Simulation summary

At the DFT (PBEsol) level, Ti8Ir in I4/mmm shows a formation energy of -0.20 eV atom⁻¹.

At the DFT (PBEsol) level, MgNi5Sn in P4/mmm shows a C33 of 220.9 GPa, a C44 of 73.98 GPa and a ν (Hill average) of 0.364.

According to r²SCAN+D3(BJ), WTiS2Se2 in P-6m2 (+2.4% biaxial strain in the (0001) plane) has an εzz (z normal to the (0001) plane) of -0.915 %.

At the PET-OMat-S+D3(BJ) (machine-learned potential) level, Ga3AlAs3Sb in R3m (-2.4% biaxial strain in the (0001) plane) shows an E(ε) − E(0) of 12.37 meV/atom and an average in-plane stress (tensile positive) of -3.513 GPa.